compound & space group & system & theory & remark & result \\
\hline
(0001) face of beta-Si$_{3}$N$_{4}$ carrying 6.0 NH$_{2}$ and 6.0 NH groups per square nanometer & - & etch step (*N)2(*NH)SiH + HF(g) → (*N)2SiHF···*NH2 (HF adding across the Si-N back bond (to *NH)), simulation cell of 1.50 nm² & HSE06-D3(BJ)//r2SCAN+rVV10 & not checked against measurements & reactant adsorption energy (negative if bound) -0.73 eV \\
amorphous InGaZnO_x (In/Ga/Zn molar ratio 2/1/3) & - & In atom (bonded to 5 O at 2.09 to 2.24 Å), pristine structure from quench run 7 & DFT (r2SCAN) & such values missed their lab check, which had only other elements; a learned potential made the glass & ¹¹⁵In NMR quadrupolar coupling parameter C_Q 286 MHz; electric-field-gradient (EFG) asymmetry η 0.32 \\
gaseous Cr(C2H4)(CO)5 & - & name: pentacarbonyl(ethylene)chromium & binary-encounter-Bethe (BEB) theory on G0W0 levels//ωB97X-D3(BJ) & not checked against measurements & total ionisation cross section σ$_{ion}$ for 8 eV electrons 0.0357 Å²; total ionisation cross section σ$_{ion}$ for 10 eV electrons 0.671 Å²; total ionisation cross section σ$_{ion}$ for 12 eV electrons 1.38 Å²; total ionisation cross section σ$_{ion}$ for 15 eV electrons 2.70 Å²; total ionisation cross section σ$_{ion}$ for 20 eV electrons 7.14 Å²; total ionisation cross section σ$_{ion}$ for 30 eV electrons 14.9 Å² \\
AlP (F-43m) at a substitutional Si doping level of 3.8×10²⁰ cm⁻³ (Al-site dopant fraction x = 1.56%) & - & without spin-orbit coupling, periodic arrangement of neutral dopant atoms, undoped bulk r2SCAN cell dimensions & LAK on r2SCAN geometries & not checked against measurements & calculated E$_{C}$ − E$_{V}$ of the undoped host 2.399 eV \\
adsorbate-free β-Ga$_{2}$O$_{3}$(010) & - & O atom (bonded to C, and to Ga of the surface; accepting an H bond from O) of intact adsorbed hexafluoroacetylacetone (enol), at a coverage of 0.73/nm² & HSE06 ΔSCF on r2SCAN+rVV10 geometries & its lab check passed, but had no case like this; the surface is metastable, as it has a lower form; at best metastable, as a reacted form is lower; a bond of the surface opens & BE(O 1s) relative to E$_{vac}$ of the surface prior to adsorption (single-line experimental calibration) 538.36 eV; XPS chemical shift of O 1s from the substrate component 2.07 eV \\
amorphous indium zinc oxide with an atomic In:Zn ratio of 5:1 & - & Zn atom (neighbours O at 1.90, 1.97, 2.10 and 2.16 Å; nearest metal Zn at 2.74 Å; 2.33 Å from the defect) at an O vacancy (charge +2; the missing O was bonded to 2 In and 1 Zn; nearest metals Zn at 2.3 Å, In at 2.5 Å, In at 2.9 Å, Zn at 3.2 Å and In at 3.2 Å) & LAK ΔSCF on r2SCAN geometries & not checked against measurements; a learned potential made the glass; without the cell's charged background, about 0.2 eV higher per unit of positive charge & E$_{B}$(Zn 2p) − ⟨E$_{B}$(Zn 2p, defect-free film)⟩ 0.90 eV \\
amorphous InGaZnO_x (In/Ga/Zn molar ratio 1/1/4) & - & Ga atom (bonded to 5 O at 1.88 to 2.10 Å), pristine structure from quench run 6 & HSE06 on r2SCAN geometries & such values missed their lab check; a learned potential made the glass & C_Q(⁷¹Ga) -7.6 MHz \\
amorphous indium zinc oxide with an atomic In:Zn ratio of 1:2 & - & Zn atom (bonded to 4 O; 3.26 Å from the defect) at interstitial H (charge -1; as H on metal; nearest metals Zn at 1.8 Å, In at 2.0 Å, Zn at 2.8 Å, Zn at 3.0 Å and In at 3.0 Å) & DFT (r2SCAN) & such values missed their lab check; a learned potential made the glass; usually not the lowest form at this charge & ⁶⁷Zn quadrupole coupling constant (C_Q) 22.9 MHz; electric-field-gradient (EFG) asymmetry η 0.41 \\
a shorted capacitor of polar (Pca21) Hf0.5Zr0.5O2 (001) between W(110) electrodes & - & 8 cation planes thick, ordered alloy, bcc W strained to fit the film, abrupt single-domain model, polarization counted from cubic fluorite, polarized from bottom to top, with one added H atom between cation planes 3 and 4 from the bottom, one per 79 Å², neutral cell & PBEsol on r2SCAN+rVV10 geometries & not checked against measurements & defect formation energy of the additional H, from H$_{2}$ at 0 K, without corrections 0.91 eV \\
amorphous gallium zinc oxide with an atomic Ga:Zn ratio of 1:1 & - & O atom (bonded to 1 Ga and 2 Zn; 2.42 Å from the defect) at an O vacancy (charge +2; the missing O was bonded to 2 Ga and 1 Zn; nearest metals Zn at 1.8 Å, Ga at 2.0 Å, Ga at 2.4 Å, Ga at 3.0 Å and Zn at 3.2 Å) & DFT (r2SCAN) & not checked against measurements; a learned potential made the glass; without the cell's charged background, about 0.2 eV higher per unit of positive charge; with the core hole its sign may differ & initial-state ΔBE(O 1s) vs. the O mean in the defect-free film 0.01 eV; initial-state ΔBE(O 1s) vs. the same atom without the defect 0.41 eV \\
Al7 In1 N8 & No. 8 & Pt-for-In substitution, ordered compound, μ$_{i}$ set to the pure elements & r2SCAN with HSE06 band edges & not checked against measurements & formation energy with the Fermi level at midgap 4.05 eV; stable charge state q at midgap E$_{F}$ 0.00 e \\
aluminium nitride (AlN) & - & complex of a Si-for-Al substitution and the N vacancy, μ$_{tot}$(q = 0) = 0 μB, μ$_{tot}$(q = -1) = 1 μB & HISS & such values missed their lab check & emission FWHM at 0 K for hole capture in charge state -1 0.55 eV \\
4H-carborundum & No. 186 & complex of a Ga-for-Si substitution and interstitial O, lowest-energy configuration for each charge state & DFT (r2SCAN) & not checked against measurements & (0/+1) CTL above the VBM 0.14 eV; rate of change with pressure of E$_{T}$ − E$_{V}$ for the (+1/0) level 2 meV/GPa; pressure coefficient of the energy separation from the (+1/0) level up to the CBM 0 meV/GPa \\
the reaction NiH(tmeda)Cl* → Ni(tmeda)Cl* + H* on Ni(111) & - & tmeda: tetramethylethylenediamine & optB88-vdW//rev-vdW-DF2 & this method puts whole depositions too far uphill & reaction energy relative to isolated adsorbed species, without coadsorbate interactions -0.02 eV \\
aqueous oxidation of the Si-H bond of SiH2(NH2)-H (a cluster model of hydrogen-rich nitride or polysilazane) by peracetic acid & - & 3 extra explicit H2O, [etchant] = 1 M, multistep oxidation pathway & ωB97M-V/SMD//B3LYP-D4 & this method missed its lab check & ΔG of the reactant complex vs. separated reactants (25 °C) 20.9 kJ mol⁻¹; free energy ΔG of the reaction intermediate referenced to infinitely separated reactants (adduct, 25 °C) -22.6 kJ mol⁻¹; ΔG‡ of TS2 measured from the separated reactants at 25 °C (H–O formation with Si–H and O–O scission) 45.0 kJ mol⁻¹; Gibbs energy ΔG of the post-reactive complex relative to the reactants at infinite separation (25 °C) -460.8 kJ mol⁻¹ \\
Pca2₁ Hf$_{0.5}$Zr$_{0.5}$O$_{2}$ & - & +3% biaxially strained (011) film, disorder represented by a single Hf$_{16}$Zr$_{16}$O$_{64}$ SQS, concerted polarization flip, polar and spacer layers exchanging roles & r2SCAN+rVV10 & not checked against measurements & ferroelectric switching barrier 38.3 meV per formula unit; spontaneous polarization P$_{s}$ (half the switched charge along c) 44.2 μC/cm²; spontaneous polarization P$_{s}$ perpendicular to the film plane 30.3 μC/cm² \\